First-principles data

crystal & symmetry & case & method & remark & result \\
\hline
CsRbSnI6 & F-43m & neutral Cs-on-Rb antisite, 36-atom cell & GGA-PBEsol & - & theoretical largest E$_g$ near the Fermi energy 1.884 eV; theoretical energy of the lowest unoccupied state relative to the highest occupied state 0.000 eV \\
MoS$_4$Sn & Pmmn & - & DFT-LDA & - & theoretical band gap 0.00 eV \\
silicon carbide & C2 & neutral antisite silicon on the carbon sublattice (site 3 of 3), supercell size: 30 atoms & GGA-PBEsol & - & average outward movement of the atoms coordinating the defect site 0.399 Å; maximum host-atom displacement 0.405 Å \\
As$_5$GaIn$_4$ & Cm & neutral arsenic vacancy (next to 1 Ga and 3 In), supercell size: 30 atoms & GGA-PBE & doubtful & cell spin magnetic moment 0.304 μB; largest local spin magnetic moment μ$_{spin}$ 0.032 μB \\
NbO$_8$Sc$_2$Ta & Cm & - & GGA-PBEsol & - & conduction-band effective mass 1.02 m_e \\
RhCo4 & I4/m & (110) surface, 11.9 Å film & GGA-PBEsol & - & E$_{surf}$ 2.91 J m⁻² \\
Li$_3$Pb & Fm$\bar{3}$m & neutral lead vacancy, supercell size: 32 atoms & GGA-PBEsol & - & density of electronic states g(E) within roughly 0.4 eV on either side of the Fermi level 0.326 states/eV per atom \\
SSe$_3$Ta$_2$ & P3m1 & iodine substituting for selenium (site 3 of 3), sublattice concentration 1/12 & r2SCAN+D3(BJ) & doubtful: the cells may differ in a second way, such as a distortion that only some of them made, so their differences needn't come from the stated change & density of electronic states g(E) within roughly 0.4 eV on either side of the Fermi level 0.474 states/eV per atom \\
AgCuIn$_2$Pd$_4$ & Pm & - & GGA-PBEsol & - & density of electronic states g(E) within roughly 0.4 eV on either side of the Fermi level 0.331 states/eV per atom \\
titanium monosilicide (100) & Cmmm & t$_{film}$ = 7.2 Å & SevenNet-l3i5 (machine-learned potential) & - & E$_{surf}$ 1.40 J m⁻² \\
SiTi$_2$Zn (110) & Pmmm & t$_{film}$ = 6.7 Å & GGA-PBEsol & - & E$_{surf}$ 1.89 J m⁻² \\
C$_2$TaV (11$\bar{2}$0) & R$\bar{3}$m & t$_{film}$ = 9.2 Å & BLYP & doubtful: it includes the strain energy of another functional's geometry & E$_{surf}$ 2.62 J m⁻² \\